Calculated properties

At the r2SCAN+rVV10 level, a surface O atom (bonded to H and Si, and to Ga of the adsorbate; donating an H bond to O; 0.2 Å below the adsorbate-free surface's top heavy atom) beside intact adsorbed GaMe3 on α-cristobalite SiO2(101) surface with 4.9 single silanol groups per nm² (coverage 0.61 per nm²) shows a bonded O–H distance of 0.97 angstrom, a bonded O–Si distance of 1.65 angstrom, an O–Ga bond length to the adsorbate of 2.26 angstrom and a H···O distance of the donated hydrogen bond of 2.26 angstrom.